formula; symmetry; system; theory; result
ordered Hf0.25Zr0.75O2; #25; -; DFT-PBEsol; longest Zr–X distance (X = first-shell neighbor) 2.078 Å
ZrTiSi2; Pmn21; -1% uniaxial strain along [001]; DFT-PBEsol; "longest Zr–X distance (X = first-shell neighbor) 2.913 Å; average strain perpendicular to the loading direction 0.228 %"
VZrN2; #47; -; DFT-PBE; longest Zr–X distance (X = first-shell neighbor) 2.222 Å
zirconium disulfide; #14; +1.2% biaxial strain parallel to (001); DFT-PBEsol; "longest Zr–X distance (X = first-shell neighbor) 2.684 Å; out-of-plane strain ε⊥ for the (001) orientation -1.224 %"
Co4HfZrSi4; Cmmm; -1.5% uniaxial strain along [010]; DFT-PBE; "longest Zr–X distance (X = first-shell neighbor) 3.026 Å; average strain perpendicular to the loading direction 0.465 %"
ordered Zr0.5Ti0.5Si0.5Ge0.5; #6; -0.75% biaxial strain parallel to (001); DFT-PBEsol; "longest Zr–X distance (X = first-shell neighbor) 2.910 Å; out-of-plane strain ε⊥ for the (001) orientation 0.696 %"
ordered ZrSi0.5Ge0.5O4; #47; -; DFT-PBEsol; longest Zr–X distance (X = first-shell neighbor) 2.089 Å
ordered Zr0.5Ti0.5O2; #47; uniaxial strain ε = -1% along [001]; DFT-r2SCAN; "longest Zr–X distance (X = first-shell neighbor) 2.109 Å; average strain perpendicular to the loading direction 0.141 %"